Al2O11Se4 in Pc was studied in r²SCAN, where its elastic constant (C44) equals 56.2 GPa, its elastic constant (C55) equals 41.6 GPa, its elastic constant (C66) equals 33.5 GPa, its elastic constant (C15) equals 1.2 GPa, its elastic constant (C25) equals 2.8 GPa and its elastic constant (C35) equals -14.5 GPa.